- LaCoGe in P4/nmm, tetragonal, spins ferromagnetic: vdW-DF-cx (remark: doubtful: it includes the strain energy of another functional's geometry) formation energy -0.60 eV per atom
- NbOBrI$_2$ in C2/m, monoclinic: SevenNet-l3i5+D3(BJ) (machine-learned potential) volume 29.1 Å³ per atom
- Na$_2$Hg$_2$CaBi$_2$ in R$\bar{3}$m, rhombohedral: optB88-vdW density of states within about 0.2 eV of the Fermi level 0.359 states/eV per atom
- Ti$_3$VAl$_2$N$_2$ in P$\bar{3}$m1, trigonal, P-3m1 order with 17% unlike pairs: PBEsol formation energy -1.17 eV per atom
- Ag$_3$Cu$_2$NiSb$_2$ in R3m, rhombohedral: SevenNet-l3i5 (machine-learned potential) lowest optical phonon at the zone centre (negative if imaginary) -40.31 cm⁻¹
- CdBe4SSe4 in R3m: PBEsol volume 18.3 Å³ per atom
- AlZrSc$_5$Sn in Amm2, orthorhombic: HSE06 calculated band gap 0.00 eV
- C6H18Cr2N12 in R-3, at 4 GPa: r2SCAN+rVV10 magnetic moment 0.16 μB per atom
- CrGeO3 in Pmma, no spin: HSE06 (remark: doubtful: it includes the strain energy of another functional's geometry) energy relative to the ferromagnetic start 3555 meV per Cr atom
- MgAg$_2$SiTe$_4$ in I$\bar{4}$2m, tetragonal: PBEsol electron effective mass 0.09 electron masses
- Al$_3$P$_2$As in C2/m, monoclinic, C2/m order: LDA (remark: doubtful: it includes the strain energy of another functional's geometry) energy relative to the Immm order -0.959 meV/atom
- Fe3Co4Si in P4/mmm: PBEsol magnetic moment 1.70 μB per atom
- TiNb$_5$NiPt in Pmm2, orthorhombic: r2SCAN+SOC calculated band gap 0.00 eV
- Ta$_3$Co$_4$Al in P4/mmm, tetragonal: MACE-MPA-0 (machine-learned potential) elastic constant C44 78.52 GPa, Poisson's ratio (Hill average) 0.355, longitudinal speed of sound in a polycrystal 5.087 km/s, transverse speed of sound in a polycrystal 2.414 km/s, elastic Debye temperature 338.7 K
- Sc$_2$Ni$_2$Zn in Immm, orthorhombic: SevenNet-0 (machine-learned potential) volume 16.1 Å³ per atom
- ordered In$_{0.6}$Al$_{0.4}$P$_{0.6}$As$_{0.4}$ in Cm, monoclinic: vdW-DF3-opt2 hole mass (harmonic mean over directions) 0.180 m_e
- ordered La$_2$GeS$_{0.5}$Se$_{0.5}$ in Cmmm, orthorhombic: HSE06 volume 28.7 Å³ per atom
- TlNiAlF$_6$ in P312, trigonal: optB88-vdW magnetic moment 0.22 μB per atom
- RbAu$_2$PSe$_4$ in I222, orthorhombic, +2.25% biaxial strain in the (001) plane: HSE06 volume 31.8 Å³ per atom
- TaNb$_6$Co$_6$ in R$\bar{3}$m, rhombohedral, +1.5% biaxial strain in the (10-10) plane, other dimensions held: PBEsol calculated band gap 0.00 eV
- ZrIrSi in Pnma: r2SCAN+SOC density of states within about 0.4 eV of the Fermi level 0.500 states/eV per atom, energy relative to the P-62m structure -37.68 meV/atom
- Ag2NiSn in P4/nmm: HSE06 (remark: doubtful: it relaxed to a cell whose proportions differ from the given one's by over 8%) bulk modulus 102 GPa
- WReSeS$_3$, free-standing 2D crystal: PBEsol (remark: doubtful) work function 4.19 eV
- CoCrF6 in R-3: r2SCAN calculated band gap 0.00 eV
- LiZnSeH in R$\bar{3}$m, rhombohedral: M06 calculated band gap 4.24 eV
- Ru$_3$NiAl$_4$ in Cmmm, orthorhombic, +0.8% uniaxial strain along [001]: PBEsol volume 12.9 Å³ per atom
- NiAs-type niobium(II) sulfide in P6$_3$/mmc, hexagonal: LAK density of states within about 0.2 eV of the Fermi level 0.648 states/eV per atom, mean Fermi velocity 5.533 10⁵ m/s
- Sr2TaNO3 in Immm, +3% biaxial strain in the (001) plane, other dimensions held: r2SCAN calculated band gap 1.12 eV
- Ti$_4$RuRh in P4/mmm, tetragonal, on the lattice of Zr4RuRh: r2SCAN mean distance to the nearest neighbour 2.840 Å, mean distance from the Ti site to its 14 nearest neighbours 3.132 Å
- KLiZnTe$_2$ in I$\bar{4}$m2, tetragonal: LDA (remark: doubtful) hole mass (harmonic mean over directions) 0.632 m_e
- ScAgO$_2$ in P3m1, trigonal: HSE06 volume 13.2 Å³ per atom
- Ca$_3$Ni$_2$O$_6$ in R$\bar{3}$c, rhombohedral: PBEsol magnetic moment 0.18 μB per atom